Calculated properties

We ran DFT-PBEsol on a neutral vacant N site (Va(N)) in α-Cl3NY2 (24 atoms/cell) and found that its net spin magnetisation per cell is 1 μ_B and its largest single-site spin moment (m_max) is 0.093 μ_B. When Te substituting for S (next to 2 Sn and 1 Zr) in ZrTiSn2S8 (P2/m) (1 in 16) is calculated with rVV10, the DOS within ~0.4 eV of E_F is 0.284 states/eV per atom. We ran vdW-DF2 on a substitutional F impurity at the O site (F(O)) in barium ruthenate (P6_3mc) (8.33% F substitution) (remark: doubtful: the cells may differ in a second way, such as a distortion that only some of them made, so their differences needn't come from the stated change) and found that its DOS within ~0.4 eV of E_F is 0.549 states/eV per atom. We ran DFT-HSE06 on Rb substituting for Ba in Ba3W2O9 (R-3c) (1 in 6) and found that its energy of substitution is 4.79 eV.